Calculated properties

- alpha-Al2O3, substitutional manganese on the aluminum site (MnAl), charge -1, spin 5/2, about C3 symmetry, nucleus: Al with 6 O at 1.90 to 1.93 Å, 2.76 Å from the atom with the most spin: PBEsol on HSE06 geometries (remark: the isotropic part lacks core polarization) isotropic hyperfine parameter a for ²⁷Al -0.27 MHz, ²⁷Al anisotropic hyperfine constant b (A∥ = a + 2b) 0.85 MHz
- Sb on the Si site at the Pnma NiSi(010)/bilayer graphene coincidence interface, one solute atom per 1.13 nm², matched at 4:21 surface cells, rotated by 12.6°, graphene strained by 2.4% and 1%: r2SCAN+rVV10 (remark: not checked against measurements; an idealized interface, with no sites tried inside the graphene) energy of the solute at its most stable segregation site minus that on a substitutional site in bulk NiSi -2.27 eV
- Si–O bond cleavage in Si(OH)3-OSi(OH)3 (a cluster model of SiO2) by HF in aqueous solution, 1 further explicit water, etchant at 1 mol/L, associative path: PBE0-D3(BJ)/SMD//B3LYP-D4 (remark: this method missed its lab check; the change with temperature is unreliable) log10 of the pseudo-first-order Eyring rate constant per bond in s⁻¹ at 80 °C and 1 mol/L etchant 1.3
- the gas-phase abstraction SiH2I2 + Br → SiHI2 + HBr: CCSD(T)//ωB97X-D3(BJ) ΔH_r(T = 298 K) 0.4 kJ/mol
- Ni(CH3C(CH2)CH3)Cl adsorbed on Al-terminated Ni2Al3(10-11): r2SCAN+rVV10//rev-vdW-DF2 (remark: the same calculation in rev-vdW-DF2 missed its lab check; some starts fell apart, so it may be short-lived) ΔE_f [Ni(s), CH4(g), HCl(g), H2(g) reference] 0.14 eV
- gaseous SiH2ClSCH3: ωB97X-D3(BJ) μ_tot 1.53 D
- α-cristobalite SiO2(101) with 4.9 single silanols per nm², reaction O-GeH3* + H2O → O-GeH2(OH)* + H2 (co-reactant's ligand exchange; following O-H* + Ge2H6 → O-GeH3* + GeH4; the grafted Ge is bonded to one O of the surface; GeH3 = germyl), 1.63 nm² cell: r2SCAN+rVV10 ΔZPE (adsorbed reactants → transition state) -0.11 eV, ZPE(TS) − ZPE(separated reactants) 0.00 eV, ZPE correction to E_ads (before reaction) 0.11 eV, ZPE(separated products) − ZPE(separated reactants) -0.10 eV
- gas-phase dissociation SbH(NEtMe)2⁺ → Sb(NEtMe)2 + H⁺: ωB97M-V//ωB97X-D3(BJ) (remark: not checked against measurements) 0 K dissociation energy 9.04 eV
- ZrSi2 (space group Cmcm), substitutional osmium on the silicon site (OsSi), the lowest of the inequivalent sites: RPBE on r2SCAN geometries (remark: not checked against measurements) Os impurity formation energy, referenced to bulk Os and bulk Si 1.22 eV
- short-circuited Mo(110)/ZrO2(001)/Mo(110) capacitor with a polar Pca2_1 film, 8 cation planes thick, bcc Mo strained to fit the film, abrupt single-domain model, polarization counted from cubic fluorite, with 1 O removed for each outermost cation at its top interface, polarized away from the top interface: LDA on r2SCAN+rVV10 geometries (remark: not checked against measurements) out-of-plane electric field in the film (negative when opposite to the polarization) 1.0 MV/cm
- clean Co(0001), surface Co atom (bonded to 9 Co, and to Ga of the adsorbate; level with the adsorbate-free surface's top heavy atom; one of 3 alike) beside the adsorbed product of the step GaMe3 → GaMe2* + Me*, coverage 1.19 per nm²: RPBE ΔSCF on r2SCAN+rVV10 geometries (remark: its lab check passed, but had no case like this; its calibration, in a metal, may not carry over; the product may have lower forms; about the mean of a spin-split line) Co 2p3/2 binding energy (referenced to the Fermi level, calibrated to one measured line) 778.19 eV
- diamond(100)-(2×1), with one H on each dimer atom, after replacing 7.9 H per nm² by Cl, reaction H(surface) + 1/2 Cl2(g) → Cl(surface) + 1/2 H2(g), 1.01 nm² cell: r2SCAN+rVV10 (remark: this method missed its lab check on metals) cumulative average reaction energy up to this coverage, starting from zero -0.23 eV
- CO* → C* + O* step on the Al/Co-terminated CoAl(110) surface at a CO precoverage of 6.6 per nm², 0.91 nm² cell: rev-vdW-DF2 (remark: the layer rearranges into a higher form than its reference, and a lower one may exist) breaking C-O bond distance at the TS 1.75 angstrom, TS imaginary mode frequency with a frozen slab (absolute value) 429 1/cm, Bader charge on the adsorbate in the transition state (net) -2.13 e, ΔZPE‡ (forward) -0.07 eV
- Si-N bond scission by aqueous H3PO4 in Si(NH2)2(OH)-NHSiH3 (a model cluster for Si3N4), no further explicit waters, etchant at 1 mol/L, associative path: r2SCAN-D4/SMD//B3LYP-D4 (remark: this method missed its lab check; the change with temperature is unreliable; probably overstates the barrier, as another protonated group would leave first; ωB97M-V's Si-N barriers are far below those from measured etch rates) log10 of the pseudo-first-order Eyring rate constant per bond in s⁻¹ at 80 °C and 1 mol/L etchant 6.5, log10 of the pseudo-first-order Eyring rate constant per bond in s⁻¹ at 160 °C and 1 mol/L etchant 7.9
- (2×1)-reconstructed silicon (100) surface with one bromine atom bonded to each dimer atom, one impact of a neutral 75 eV Ar atom, incident along the normal, aimed at a point 0.1 Å from the highest atom, which is Br, on a line that passes 0.10 Å from Br 2.1 Å above the top and 0.70 Å from Si at the top, slab at 0 K, at the moment of the greatest force on the projectile: r2SCAN molecular dynamics (remark: one trajectory, not a mean) net force on the projectile 196.1 eV/Å, separation between the projectile and its nearest Br neighbour 1.24 angstrom, E_kin of the projectile 7.77 eV
- amorphous Ga-Zn oxide (Ga:Zn = 1:5), Zn atom (neighbours O at 1.95, 1.97 and 1.98 Å; H at 1.68 Å; nearest metal Zn at 2.96 Å; 1.68 Å from the defect) at an O vacancy holding one H (charge 0; as H on metal; the missing O was bonded to 4 Zn; nearest metals Zn at 2.0 Å, Zn at 2.0 Å, Zn at 2.1 Å, Zn at 2.3 Å and Zn at 3.5 Å): r2SCAN (remark: a learned potential made the glass; it may ionize in a larger cell; this form is never the stable one in HSE06) local s spin magnetization inside the PAW sphere 0.006 electrons, n_p↑ − n_p↓ within the atomic PAW sphere 0.008 electrons, d-projected spin population within the atomic PAW sphere 0.003 electrons